DFT results

corundum (Al2O3), Mg-La pair (Mg_{Al}–La_{Al}), charge -1, atom: O with 2 Al at 1.78 to 1.89 Å, 1 Mg at 2.00 Å and 1 La at 2.12 Å, 2.0 Å from the defect by HSE06 ΔSCF on r²SCAN geometries (remark: such values missed their lab check) → O 1s binding energy shift with respect to the pristine bulk -1.41 eV
La-doped ferroelectric orthorhombic HfO2 (Pca2_1, 12.5% of cation sites) with charge-compensating vacancies on 3.12% of the O sites and the dopants successively filling adjacent cation planes perpendicular to the a axis, zero stress, Hf28La4O62 supercell, lowest-energy unconstrained polarization switching path found for 32 formula units by r²SCAN+rVV10 (remark: not checked against measurements) → ferroelectric switching energy barrier 57.5 meV per formula unit
M-phase (P21/c) HfO2 (-111) film with 6 layers of metal ions and vacuum on both sides, with 2 H2O taken up on each face, doped with 1 Si for Hf per 44 Å² cell, dopants in the outermost cation layer by r²SCAN on r²SCAN+rVV10 geometries (remark: not checked against measurements; includes a lasting rearrangement of the host) → Si incorporation energy with uptake of α-cristobalite SiO2 and release of monoclinic HfO2 0.932 eV per Si
bare Ge(100) in the p(2×2) buckled-dimer reconstruction, C atom (in C2H6In; bonded to 3 H and In; one of 2 alike) of the adsorbed product of the step InMe3 → InMe2* + Me*, adsorption density 0.78 nm⁻² by HSE06 ΔSCF on r²SCAN+rVV10 geometries (remark: its lab check passed, but had no case like this; the product may have lower forms) → C 1s BE (vs. E_vac of the adsorbate-free surface, one-point calibration to experiment) 287.89 eV
CdF2(111), reaction Cd* + 2 F* + CH3OH(g) → Cd vacancy + CdF(OCH3)(g) + HF(g) at a top Cd atom (originally bonded to 7 F), 1.50 nm² cell by HSE06-D3(BJ)//r²SCAN+rVV10 (remark: r2SCAN+rVV10 missed its lab check on which materials etch) → ΔE_rxn per atom removed (overall reaction) 4.60 eV
α-cristobalite SiO2(101) with a single-silanol surface concentration of 4.9 × 10¹⁴ cm⁻², reaction O-BCl2* + N2H4 → O-BCl(NHNH2)* + HCl (co-reactant's ligand exchange; following O-H* + BCl3 → O-BCl2* + HCl; the grafted B is bonded to one O of the surface), in-plane supercell area of 1.63 nm² by r²SCAN+rVV10 (remark: the saddle covers only part of the step) → TS bond length of the new H-Cl bond 2.03 angstrom, TS bond length of the new B-N bond 1.55 angstrom, TS bond length of the scissile N-H bond 1.06 angstrom, TS bond length of the scissile B-Cl bond 2.88 angstrom
silicon dangling bond with two N neighbors and one O neighbor, near the interface between Si(001) and Si2N2O, 3.4 Å into the amorphous Si2N2O from interface 2, total charge 0, reaction: Si• + H2 → Si-H + H by RPBE (remark: one path at one site in one model; not checked against measurements) → reaction energy ΔEr with non-interacting reactants and non-interacting products 1.19 eV
gaseous Cr(C2H4)(CO)5, name: pentacarbonyl(ethylene)chromium by ωB97X-D3(BJ) → zero-point energy 2.671 eV
a-InGaZnO4 cooled at a rate of 3 × 10¹² K/s, metal with a share of the trapped electrons at an O vacancy (charge 0) by DFT-r2SCAN (remark: such values missed their lab check, which had only other elements; a learned potential made the glass; some sites may ionize in a larger cell; some sites include a lasting rearrangement of the glass) → ¹¹⁵In NMR quadrupolar coupling magnitude abs(C_Q), averaged over the 9 sites with 5 In–O bonds each 214 MHz
Zn vacancy with added H near the interface of amorphous Al2O3 on ZnO(11-20), within ZnO, 2.3 Å from interface no. 1 by HISS (remark: one site in one model; shallow levels aren't counted; the defect moves or rebonds away from this site) → lowest-energy charge state with the Fermi level at the ZnO valence band edge 3 e, stable charge state at the CBM of ZnO -1 e
reaction [Ge(OH)4] + C7H6O3 ⇌ [Ge(C7H5O3)(OH)3(H2O)] in aqueous solution, ligand, in any protonation state: salicylate by r²SCAN-D4/SMD//B3LYP-D4 with no outer waters (remark: not checked against measurements, and ωB97M-V/SMD's mean absolute error on binding constants is 9.3 log units) → log K at 25 °C -4.6
vacant O site near the boundary between non-crystalline SiO2 and non-crystalline InGaZnO4, 5.6 Å into the a-SiO2 from interface 2 by DFT-HSE06 (remark: one site in one model; one charge is only metastable; this method missed its lab check) → Fermi level above the amorphous InGaZnO4 VBM at which charge states +2 and +1 have equal formation energy 3.98 eV